First-principles data

compound	symmetry	system	method	remark	result
IrOs3NdSb12	R-3, #148	(10-11) surface	r²SCAN	may be polar	surface energy 1.1 J/m²
Ir3Ti2Zr3	P63/mcm, #193	-	linear response in r2SCAN	-	electron-phonon coupling λ in r2SCAN 0.64
MnTiSiO5	C2/c	-	r2SCAN+U	-	volume 11 Å³ per atom
Zr7Mg2N9	P-3m1, #164	-	r²SCAN	-	resistivity at 300 K of a square wire 8 nm wide in r2SCAN 39.2 μΩ cm
BiSbTe4	P3m1, #156	(0001) surface	r²SCAN	-	surface energy 0.0 J/m²
NiSmSrO4	I4mm, #107	double counting: following, bands: r2scan, kelvin: 600	r2SCAN+DMFT at 600 K, paramagnetic, with an assumed rate for phonons	-	resistivity at 600 K by DMFT 197 μΩ cm
TlGe2Te3	Imm2	(010) surface	r²SCAN	-	surface energy 0.1 J/m²
MnZnS2	P-4m2, #115	temperature: 300, mass of: Mn, mass: 9.0	Boltzmann equation in the hybrid HSE06, with Mn's mass set to 9	-	mean width of the phonons, as a share of their frequency, at 300 K by the Boltzmann equation in HSE06, with one element's mass changed 0.80 %; share of the lattice thermal conductivity that is tunnelling between modes at 300 K by the Boltzmann equation in HSE06, with one element's mass changed 0.37 %; share of the heat-carrying phonons' scattering that is by four-phonon collisions at 300 K by the Boltzmann equation in HSE06, with one element's mass changed 13.5 %; free path beyond which half of the heat is carried at 300 K by the Boltzmann equation in HSE06, with one element's mass changed 118.8 nm